Computed values

Within r2SCAN, Zn2SiTe4 in I-42m (remark: doubtful) is found to have a m_h* (harmonic average over directions) of 1.021 m₀.
RbLiH₂Cl₄ in I422 was studied in PBEsol (remark: doubtful), where its m_h* (harmonic average over directions) equals 1.267 m₀.
Within r2SCAN, AgZnVS₄ in I4̄ is found to have a m_h* (harmonic average over directions) of 0.862 m₀, a G_VRH of 13.30 GPa, a polycrystalline Young's modulus (Hill) of 35.32 GPa, a C11 of 45.87 GPa, a C12 of 20.72 GPa and a C13 of 31.06 GPa.
Within r2SCAN, Pb₄ZnSSe₄ in R3m is found to have a m_h* (harmonic average over directions) of 0.654 m₀.
MgCdZn₂Se₄ in P4̄2m was studied in PBEsol, where its m_h* (harmonic average over directions) equals 0.281 m₀, its G_VRH equals 20.36 GPa, its polycrystalline Young's modulus (Hill) equals 54.54 GPa, its C11 equals 71.29 GPa and its C12 equals 47.86 GPa.
AuAlTe₂ in I4̄2d was studied in MVS, where its m_h* (harmonic average over directions) equals 0.351 m₀.
Within optPBE-vdW, HgSnSe in P3m1 is found to have a m_h* (harmonic average over directions) of 0.437 m₀, a G_VRH of 6.27 GPa, a polycrystalline Young's modulus (Hill) of 16.80 GPa, a C11 of 40.77 GPa and a C12 of 19.87 GPa.
Within rVV10, silver antimony sulfide (AgSbS₂) in Pnma is found to have a m_h* (harmonic average over directions) of 1.413 m₀, a G_VRH of 10.70 GPa, a polycrystalline Young's modulus (Hill) of 29.26 GPa, a VRH Poisson's ratio of 0.367 and an isotropic aggregate V_P of 3.214 km/s.
BaTa₂F₆ in P3̄1m was studied in r2SCAN (remark: doubtful), where its m_h* (harmonic average over directions) equals 0.227 m₀.
Within r2SCAN, AuAlSnS₄ in I4̄ (remark: doubtful) is found to have a m_h* (harmonic average over directions) of 1.897 m₀.
Within r2SCAN, CsRbTe in F4̄3m (remark: doubtful) is found to have a m_h* (harmonic average over directions) of 2.241 m₀.
RbSiH3 in P21/m was studied in HISS, where its m_h* (harmonic average over directions) equals 0.995 m₀, its G_VRH equals 6.82 GPa, its polycrystalline Young's modulus (Hill) equals 16.94 GPa, its VRH Poisson's ratio equals 0.242, its isotropic aggregate V_P equals 3.089 km/s and its polycrystalline transverse sound velocity equals 1.801 km/s.
Within AM05, MgHgZn₂Se₄ in P4̄m2 is found to have a m_h* (harmonic average over directions) of 0.218 m₀.
ordered Ga₀.₅In₀.₅S in R3m was studied in LMBJ (remark: doubtful: the gap is so narrow that the bands may be inverted), where its m_h* (harmonic average over directions) equals 0.304 m₀.
Within r2SCAN-L, CsKNa₂Te₂ in P3̄m1 is found to have a m_h* (harmonic average over directions) of 0.776 m₀.
Within PBEsol+D3(BJ), BaSrLa₄Zn₂O₁₀ in I422 is found to have a m_h* (harmonic average over directions) of 1.010 m₀.